Calculated properties

| compound | system | method | remark | O 1s core-level binding energy shift relative to the O average in the defect-free film [eV] |
|---|---|---|---|---|
| low-density amorphous structure of InGaZnO4 at 4.75 grams per cubic centimetre | O atom (neighbours Zn at 2.01 Å (which has 4 O), Ga at 2.02 Å (3 O), In at 2.21 Å (5 O), In at 2.21 Å (4 O); 2.51 Å from the defect) at an O vacancy (charge 0; the missing O was bonded to 2 In and 1 Ga; nearest metals Ga at 1.4 Å, In at 1.7 Å, In at 2.3 Å, Ga at 3.3 Å and Zn at 3.8 Å) | r2SCAN ΔSCF | not checked against measurements; a learned potential made the glass | -0.03 |